Computed values

HISS run on an O vacancy near the interface of monoclinic HfO2(001) on amorphous SiO2, 2.5 Å into the monoclinic HfO2 from interface 1, at a site bonded to 4 Hf, Fermi level at the VBM of monoclinic HfO2, against O2 molecules (remark: one site in one model; not checked against measurements) finished: formation energy (charge +2) = -1.56 eV, formation energy (charge +1) = 2.62 eV, formation energy (charge 0) = 6.70 eV, formation energy (charge -1) = 12.53 eV, formation energy (charge -2) = 18.82 eV
RPBE//rev-vdW-DF2 run on Si-terminated MoSi2(10-11) slab (hexagonal bulk structure) with CHNH2 adsorbed (remark: the same calculation in rev-vdW-DF2 missed its lab check) finished: formation energy (against CH4(g), NH3(g) and H2(g)) = 1.67 eV
rev-vdW-DF2 run on CoCl adsorbed on Si-terminated CoSi2(111) precovered with 8.1 Cl per nm², slab cell with a surface area of 1.12 nm² (remark: this method missed its lab check on clean surfaces; the layer rearranges into a higher form than its reference, and a lower one may exist) finished: formation energy (against Co(s), HCl(g) and H2(g)) = 1.23 eV, change in adsorption energy from the clean surface (positive if weaker) = 2.40 eV
optB88-vdW//rev-vdW-DF2 run on CHOH adsorbed on Si-terminated tetragonal WSi2(112) (remark: the same calculation in rev-vdW-DF2 missed its lab check; the surface itself rearranges) finished: formation energy (against CH4(g), H2O(g) and H2(g)) = 1.28 eV
optB88-vdW//rev-vdW-DF2 run on CH2CCH* on Mo(110) (remark: the same calculation in rev-vdW-DF2 missed its lab check) finished: formation energy (against CH4(g) and H2(g)) = 1.71 eV
RPBE//rev-vdW-DF2 run on CNH* on Si-terminated TiSi(210) (cell axes b < c < a) (remark: the same calculation in rev-vdW-DF2 missed its lab check) finished: formation energy (against CH4(g), NH3(g) and H2(g)) = 2.57 eV
RPBE//rev-vdW-DF2 run on MoCp2(NH) adsorbed on Mo/N-terminated β-Mo2N(001) (remark: the same calculation in rev-vdW-DF2 missed its lab check; the program warned about an electronic state; some starts fell apart, so it may be short-lived) finished: formation energy (against Mo(s), CH4(g), NH3(g) and H2(g)) = 12.51 eV
optB88-vdW//rev-vdW-DF2 run on BHN(C(CH3)(NCH3))(CH3) surface species on nickel (111) (remark: the same calculation in rev-vdW-DF2 missed its lab check) finished: formation energy (against BH3(g), NH3(g), CH4(g) and H2(g)) = 1.15 eV
HSE06 (relaxed in HSE06) run on O2 interstitial in amorphous InGaZnO4 with a low mass density of 5.53 g cm⁻³, at a site next to a void, relaxing in charge state 0 to triplet O2 with one O not bonded to any metal and the other bonded to Zn at 2.28 Å, Fermi level at the CBM, relative to O2 gas (remark: a learned potential made the glass; not checked against measurements, and a related check on crystals missed; without dispersion; one site in one model) finished: formation energy (charge 0) = 0.57 eV, formation energy (charge -1) = -0.24 eV, formation energy (charge -2) = -0.41 eV
rev-vdW-DF2 run on BHBr adsorbed on W(110) (remark: this method missed its lab check) finished: formation energy (against BH3(g), HBr(g) and H2(g)) = -3.24 eV
r2SCAN+rVV10//rev-vdW-DF2 run on SiF2N(CH3)2/Mo3Si(110) (Si-terminated) (remark: the same calculation in rev-vdW-DF2 missed its lab check) finished: formation energy (against CH4(g), NH3(g), SiH4(g), HF(g) and H2(g)) = -2.71 eV
DD-PBE0 run on O-site N dopant in amorphous InGaZnO (In/Ga/Zn = 3/1/1), for E_F at the conduction band minimum and ½N2 and ½O2 reservoirs, at the oxygen site formerly bound to indium at 2.09, 2.12 and 2.15 Å (remark: a learned potential made the glass; not checked against measurements, and a related check on crystals missed; one site in one model) finished: formation energy (charge +1) = 5.66 eV, formation energy (charge -1) = 4.19 eV
rev-vdW-DF2 run on PF2 adsorbate on Ni-terminated δ-Ni2Si(100) (lattice axes b < a < c) (remark: this method missed its lab check) finished: formation energy (against HF(g), PH3(g) and H2(g)) = -2.29 eV
r2SCAN+rVV10//rev-vdW-DF2 run on CHCO* on Rh(211) (remark: the same calculation in rev-vdW-DF2 missed its lab check; the slab's lower magnetic state isn't used) finished: formation energy (against CH4(g), H2O(g) and H2(g)) = 2.02 eV
rev-vdW-DF2 run on CH2CHCC adsorbed on Si-terminated PtSi(011) (axes b < a < c) (remark: this method missed its lab check; the surface itself rearranges) finished: formation energy (against CH4(g) and H2(g)) = 5.38 eV
r2SCAN+rVV10//rev-vdW-DF2 run on CH3CC(O)CHC adsorbed on Ru(0001) (remark: the same calculation in rev-vdW-DF2 missed its lab check) finished: formation energy (against CH4(g), H2O(g) and H2(g)) = 5.21 eV
RPBE//rev-vdW-DF2 run on cyclo[C(CHC)CCHCHCH]* on Al-terminated RuAl(100) (remark: the same calculation in rev-vdW-DF2 missed its lab check) finished: formation energy (against CH4(g) and H2(g)) = 10.68 eV
r2SCAN+rVV10//rev-vdW-DF2 run on atomic Co adsorbed on Co/Si-terminated CoSi(100) precovered with 15.4 Si per nm², slab cell with a surface area of 1.17 nm² (remark: the same calculation in rev-vdW-DF2 missed its lab check on clean surfaces; the surface itself rearranges; the layer rearranges into a higher form than its reference, and a lower one may exist; the slab's lower magnetic state isn't used) finished: formation energy (against Co(s)) = -1.08 eV
DFT (r2SCAN) run on O-site Cl dopant in amorphous InGaZnO (In/Ga/Zn = 1/4/1), O site whose first shell was Zn (1.96, 1.98 Å), Ga (2.02 Å) and In (2.17 Å), electron chemical potential at the CBM, atomic chemical potentials set by ½Cl2 and ½O2 (remark: a learned potential made the glass; not checked against measurements; one site in one model; in a larger cell the conduction band may take its electrons) finished: formation energy (charge -1) = 3.67 eV
optB88-vdW//rev-vdW-DF2 run on Hf(N(CH3)2)2/HfN(100) (Hf/N-terminated) (remark: the same calculation in rev-vdW-DF2 missed its lab check; the program warned about an electronic state) finished: formation energy (against Hf(s), CH4(g), NH3(g) and H2(g)) = 0.92 eV
DFT (r2SCAN) run on O-site F dopant in amorphous InGaZnO (In/Ga/Zn = 5/1/3), O site originally coordinated by two Zn (1.91, 1.98 Å) and two In (2.16, 2.23 Å), Fermi level at the CBM, relative to ½F2 and ½O2 (remark: a learned potential made the glass; not checked against measurements; one site in one model; in a larger cell the conduction band may take its electrons) finished: formation energy (charge -1) = 2.58 eV
HSE06 (relaxed in HSE06) run on O-site F dopant in amorphous InGaZnO (In/Ga/Zn = 2/2/1), O site, pre-defect bonds 1.88/1.93 Å to Ga and 2.13 Å to In, E_F = E_C, vs. ½F2 and ½O2 (remark: a learned potential made the glass; not checked against measurements; one site in one model) finished: formation energy (charge -1) = 0.70 eV
HISS run on an O vacancy near the interface of SiO2 on Si0.5Ge0.5(001) strained to Si, 0.7 Å into the amorphous SiO2 from interface 2, at a site bonded to 2 Si, Fermi level at the VBM of Si0.5Ge0.5, against O2 molecules (remark: one site in one model; not checked against measurements) finished: formation energy (charge +2) = 8.22 eV, formation energy (charge +1) = 7.82 eV, formation energy (charge 0) = 6.03 eV
rev-vdW-DF2 run on TaNBr4 adsorbed on the N-terminated (10-11) surface of ε-TaN (remark: this method missed its lab check; some starts fell apart, so it may be short-lived) finished: formation energy (against Ta(s), HBr(g), NH3(g) and H2(g)) = -8.76 eV